Calculated properties

Calculations on Cu3 Ni1 Ti4 [P4mm] with rMS-RPBEl yield a heat of formation of -0.20 eV atom⁻¹.
Calculations on Ti2FeIr2CuGa2 [P-4m2] with MACE-MPA-0 (machine-learned potential) yield a heat of formation of -0.57 eV atom⁻¹.
Calculations on Cu1 Ga3 Sc2 [P3m1] with PBEsol yield a heat of formation of -0.61 eV atom⁻¹.
With SevenNet-l3i5 (machine-learned potential), we obtain for Mg3 S2 Se4 Zn3 [Cm] a heat of formation of -1.02 eV atom⁻¹.